Calculated properties

orthorhombic Ga2HgZnNi2 (Pmmm, No. 47), 1/1 superlattice by r2SCAN → avg. distance from Hg to its 10 NNs 2.770 Å